First-principles data

At the PBEsol+D3 level, CFC-12 [Fdd2] (under 2 GPa) shows a calculated smallest valence-to-conduction band gap at the same k-point of 5.717 eV.

At the DFT (PBEsol) level, Ga$_3$Al$_3$Mn$_2$ [C222] ((001) biaxial strain, ε$_∥$ = +2.4%, ε$_⊥$ = 0) (remark: doubtful) shows an E$_{strain}$ of 12.62 meV/atom.

According to optPBE-vdW, BiAgCa$_2$Se$_4$ [P2/m] has a hole conductivity effective mass (directional harmonic mean) of 0.435 mₑ.

At the DFT (r2SCAN) level, Cu$_2$LuSi [Cmcm] (biaxially strained by +2% in the (100) plane) shows an atomic volume of 16 Å^3/atom.

According to DFT (r2SCAN), cesium hexafluoroosmate(V) [R$\bar{3}$m] (+0.5% [1$\bar{1}$00] uniaxial strain) (remark: doubtful) has an electron effective mass of 5.46 mₑ.

At the DFT (LDA) level, PtFe$_2$Mo [I$\bar{4}$m2] shows a magnetic moment per atom of 0.6 μB/atom.

At the hybrid DFT (HSE06) level, aluminum arsenate [C2] shows a volumetric mass density of 2.904 g/cm3, an average nearest-neighbor distance of 1.672 angstrom, a cell parameter a of 16.05 angstrom, a b of 7.256 angstrom, a c of 7.296 angstrom and a β (conventional cell) of 116.8 °. As measured, AlAsO4 (trigonal, P3121) has a density of 3.25 g/cm³ (298 K).

According to HSE06+D3(BJ), H2TeNF5 [P21] (at 1.5 GPa) has a calculated band gap of 4.0 eV.